We ran HSE on SrMg2PtSn in Fmm2 and found that its density of states within about 0.4 eV of the Fermi level is 0.405 states/eV per atom.
We ran HSE on Cu3Au-type TaIr3 (external pressure of 4 GPa) and found that its calculated band gap is 0.00 eV.
We ran HSE on aluminium nitride (-2.4% (10-10) biaxial strain) and found that its calculated band gap is 5.81 eV. In the lab, unstrained AlN (2H, P63mc) shows a band gap of 6.2 eV (direct).
When CoBi2O6 in P-31m is calculated with GGA-PBEsol (remark: doubtful: the cells may be in different spin or electronic states, so their differences needn't come from the stated change), the largest spin moment on one atom is 1.958 μB.
When CrGa2S4 in P-3m1 (+1.5% biaxial (0001) strain at constant perpendicular cell length) is calculated with rVV10, the lowest optical phonon at the zone centre (negative if imaginary) is 26.19 cm⁻¹.
When InGaAl4N4P2 in Cm is calculated with HSE, the density of states within about 0.4 eV of the Fermi level is 0.039 states/eV per atom, the shear modulus (Hill average) is 68.61 GPa, the Young's modulus (Hill average) is 176.3 GPa, the highest zone-centre vibration of the computed cell is 731.6 cm⁻¹, the energy of mixing from InAl2N2P and GaAl2N2P in the P3m1 structure is -1.189 meV/atom and the Poisson's ratio (Hill average) is 0.285.
We ran r²SCAN on LaYCo in Immm (at 4 GPa) (remark: without LO-TO splitting) and found that its highest zone-center phonon is 195 cm-1.
We ran HSE on ZrMoNbN3 in P3m1 and found that its bulk modulus is 322 GPa.
When WMnNiAl in F-43m is calculated with HSE, the volume is 12.5 Å³/atom.
When Sr3Ga3Ge2SbO14 in P321 (-1.5% (0001) biaxial strain) is calculated with r²SCAN+D3(BJ), the static dielectric constant is 14.9.
We ran rigid-ion Morse (force field) on n = 2 Ruddlesden–Popper Sr3Ti2O7 (applied [100]–[001] shear of +1.5%) and found that its energy relative to the unstrained cell is 0.577 meV/atom and its shear stress is 0.936 GPa.
When BaMgBiF in P4/nmm (+2% (001) biaxial strain) is calculated with r²SCAN+D3(BJ), the energy relative to the unstrained cell is 4.333 meV/atom and the mean in-plane stress, positive in tension is 1.283 GPa.